Simulation summary

Zr2MgSi (P4/mmm, no. 123), cell parameters taken from MgZr2Ga
functional: MS2
mean density of states in a window of roughly ±0.2 eV centred on EF: 0.874 states/eV per atom
mean magnitude of the group velocity on the Fermi surface: 3.583 10⁵ m/s

PdPt4MgSb (P4/mmm, no. 123)
functional: HSE12+SOC
mean density of states in a window of roughly ±0.2 eV centred on EF: 0.274 states/eV per atom

Sn3Al7 (C2/m, no. 12)
functional: PBEsol
formation enthalpy: 0.1 eV atom⁻¹

PbCaLi2Br6 (R3, no. 146)
functional: LC-ωPBE+SOC
elastic constant C33: 30.41 GPa
elastic constant C44: 11.09 GPa
VRH Poisson's ratio: 0.301
longitudinal wave speed cL in a polycrystal: 2.858 km s⁻¹
polycrystalline shear wave velocity: 1.525 km s⁻¹
elastic Debye temperature θD: 166.1 K

CoKO2 (P4/nmm, no. 129), (001) in-plane biaxial strain of +2%
functional: LDA+U
remark: not the ground state
theoretical energy gap: 0.9 eV

tausonite (TiSrO3), under +1.12% shear between [110] and [001]
functional: RS-DDH
theoretical energy gap: 3.4 eV
lab value: unstrained TiSrO3 (cubic perovskite, Pm-3m): band gap = 3.2 eV

LiHg2BSe4 (I-4), -1.5% biaxial strain in the (001) plane
functional: optB88-vdW
V/N: 24 A^3/atom

IrHf2 (I4/mmm, no. 139)
functional: r2SCAN
remark: doubtful: two programs disagree under PBEsol
lattice parameter c: 10.62 Å

ordered In0.25Ga0.75P0.5Sb0.5 (P3m1, no. 156), (0001) in-plane biaxial strain of +1.5%
functional: HSE06
mean density of states in a window of roughly ±0.2 eV centred on EF: 0.022 states/eV per atom
elastic strain energy: 5.091 meV atom⁻¹
half-trace of the in-plane stress tensor (compression negative): 2.043 GPa

ordered Mg0.25Cd0.75S0.5Te0.5 (Cm, no. 8)
functional: HSE06
theoretical min. direct gap: 1.722 eV

AlGa3PN3 (Pm, no. 6), under uniaxial strain of +0.8% in the [100] direction
functional: PBEsol
lowest ω_opt(Γ) (< 0 if imaginary): 92.21 cm⁻¹

ordered Si1.5Ge0.5C3 (Cm, no. 8), (100) in-plane biaxial strain of +0.75%
functional: RS-DDH
theoretical min. direct gap: 1.748 eV

GeS2 (I-42d, no. 122)
functional: HISS
lowest ω_opt(Γ) (< 0 if imaginary): 103.4 cm⁻¹

ZnAgHf4N2 (P-6m2, no. 187)
functional: PBEsol
formation enthalpy: -1.0 eV atom⁻¹

PbMgCs2Se2S2 (C2, no. 5)
functional: PBEsol
bulk modulus B: 21 GPa

NbRbSe3 (Cmc2_1, no. 36)
functional: PBEsol
formation enthalpy: -0.9 eV atom⁻¹

ordered Sn0.5Ge0.5As (Cm, no. 8)
functional: optB88-vdW
remark: doubtful: the gap is so narrow that the bands may be crossed or inverted
theoretical energy gap: 0.1 eV

ordered Al0.75Ga0.25Sb (P-43m, no. 215)
functional: r²SCAN+rVV10
excess enthalpy over a mechanical mixture of F-43m GaSb and F-43m AlSb: 3.276 meV atom⁻¹

orthorhombic Mo2ZrO8, under uniaxial strain of -1% in the [010] direction
functional: PBEsol
lowest ω_opt(Γ) (< 0 if imaginary): 26.73 cm⁻¹
average high-frequency dielectric constant: 3.767
directionally averaged long-wavelength refractive index: 1.941

Mo3Co3Al2 (R32)
functional: PET-OMat-S (machine-learned potential)
bulk modulus B: 192 GPa

Cu2AgAu3 (P4/mmm, no. 123)
functional: MACE-MPA-0 (machine-learned potential)
elastic constant C44: 52.24 GPa
VRH Poisson's ratio: 0.384
longitudinal wave speed cL in a polycrystal: 3.356 km s⁻¹
polycrystalline shear wave velocity: 1.456 km s⁻¹
elastic Debye temperature θD: 194.0 K

Rb3CO3F (P63/m)
functional: optB86b-vdW
theoretical energy gap: 3.2 eV

ordered CuScS1.5Te0.5 (C2, no. 5)
functional: vdW-DF3-opt2
CBM effective mass: 0.55 m₀

Sr2MgCrO6 (I4/m)
functional: HSE06
remark: doubtful
theoretical min. direct gap: 1.482 eV
mh* (harmonic average over directions): 1.255 m₀

ordered Hg0.2Mg0.8S0.2Se0.8 (R3m, no. 160)
functional: PET-OMAD-S (machine-learned potential)
formation enthalpy: -1.0 eV atom⁻¹

Pd4SO3 (I-42m, no. 121)
functional: PBEsol
theoretical energy gap: 0.0 eV

Zn3BeSTe3 (R3m, no. 160)
functional: r2SCAN
remark: without LO-TO splitting
highest phonon wavenumber at q = 0 (without LO–TO splitting): 473 cm⁻¹

ordered AuGaS0.5Se1.5 (C2, no. 5)
functional: rev-vdW-DF2
remark: without LO-TO splitting
highest phonon wavenumber at q = 0 (without LO–TO splitting): 316 cm⁻¹

YTi3 (Cmcm)
functional: rev-vdW-DF2
remark: doubtful: it includes the strain energy of another functional's geometry
formation enthalpy: 0.2 eV atom⁻¹

MgGeAs2 (I-42d, no. 122)
functional: HSE06
theoretical energy gap: 1.5 eV

PbZnCu2Te4 (I-42m, no. 121), cell parameters taken from Cu2ZnGeTe4
functional: PBEsol
mean density of states in a window of roughly ±0.2 eV centred on EF: 0.266 states/eV per atom

ordered K0.5Rb1.5PdO2 (Cm, no. 8)
functional: SevenNet-l3i5+D3(BJ) (machine-learned potential)
bulk modulus B: 54 GPa